DFT results

With GGA-PBEsol, we obtain for AgNaO4Zn3 [Cm] a ΔH_f of -1.14 eV/atom.